{"compound": "trigonal Sc2AlN3", "space_group": "P-3m1", "method": "GW (G0W0 from PBE)", "computed direct band gap [eV]": 2.889}
{"compound": "HfS3", "space_group": "P21/m", "system": "+4.5% biaxial strain in the (001) plane, other dimensions held", "method": "PBE+D3(BJ)", "E(ε) − E(0) [meV per atom]": 35.92, "avg. in-plane stress (+ = tension) [GPa]": 5.979}
{"compound": "hexagonal In2SeS", "space_group": "P-6m2", "method": "PBE+D3(BJ)", "lowest zone-center optical phonon frequency (negative if imaginary) [cm-1]": 20.12}
{"compound": "alpha-cristobalite silica", "method": "non-SCC DFTB (tight binding)", "relative energy vs. the C2/c polymorph [meV per atom]": 2.98}
{"compound": "NiPt6Ga", "space_group": "P4/mmm", "method": "PBEsol", "total magnetic moment per atom [μB/atom]": 0.00}
{"compound": "tetragonal La2AuZn", "space_group": "P4/mmm", "system": "+1.6% biaxial strain in the (001) plane", "method": "PBE", "D(E) averaged from about 0.2 eV below to about 0.2 eV above EF [states/eV per atom]": 0.965, "avg. in-plane stress (+ = tension) [GPa]": 1.239}
{"compound": "hexagonal Ba3VRh2O9", "space_group": "P63/mmc", "method": "r²SCAN", "highest spin magnetic moment among all atomic sites [μB]": 0.310}
{"compound": "orthorhombic Mn3Co3Sn2", "space_group": "Amm2", "system": "-1% biaxial strain in the (001) plane", "method": "CHGNet 0.3.0 (machine-learned potential)", "V/N [Å3/atom]": 13.9}
{"compound": "TiCoSi", "space_group": "P-62m", "system": "-0.75% uniaxial strain along [0001]", "method": "PBEsol", "mean lateral strain ε_lat [%]": 0.251}
{"compound": "orthorhombic Pt3GeSi", "space_group": "Cmcm", "system": "-3% biaxial strain in the (001) plane", "method": "PBE", "remark": "doubtful", "D(E) averaged from about 0.2 eV below to about 0.2 eV above EF [states/eV per atom]": 0.322, "E(ε) − E(0) [meV per atom]": 15.14}
{"compound": "tetragonal Fe4AsP", "space_group": "P4mm", "system": "-2.4% biaxial strain in the (001) plane", "method": "revPBE", "D(E) averaged from about 0.4 eV below to about 0.4 eV above EF [states/eV per atom]": 0.963, "highest spin magnetic moment among all atomic sites [μB]": 1.731}
{"compound": "tetragonal AlCd2", "space_group": "I4/mmm", "method": "PBE", "V/N [Å3/atom]": 21.7}
{"compound": "trigonal PtReSe4", "space_group": "P3m1", "system": "at 1.5 GPa", "method": "rev-vdW-DF2", "lattice parameter along the a axis [Å]": 3.602, "cell parameter along the c axis [Å]": 11.14, "mass per unit volume [g cm⁻³]": 9.248, "mean NN distance [Å]": 2.525}
{"compound": "SnGeO4", "space_group": "Pmn21", "system": "+1.5% uniaxial strain along [100]", "method": "PBEsol", "largest Ge–ligand distance in the first coordination shell [Å]": 1.979, "mean lateral strain ε_lat [%]": -0.516}
{"compound": "orthorhombic WRuIr2O8", "space_group": "Cmmm", "method": "PBE", "lowest zone-center optical phonon frequency (negative if imaginary) [cm-1]": -85.31}
{"compound": "trigonal TaNbCo4", "space_group": "P-3m1", "system": "-2% biaxial strain in the (0001) plane", "method": "PBE", "lattice parameter along the a axis [Å]": 4.672, "cell parameter along the c axis [Å]": 7.851, "mass per unit volume [g cm⁻³]": 11.40, "mean NN distance [Å]": 2.473, "shortest Co–neighbor distance in the first coordination shell [Å]": 2.324, "largest Co–ligand distance in the first coordination shell [Å]": 2.391}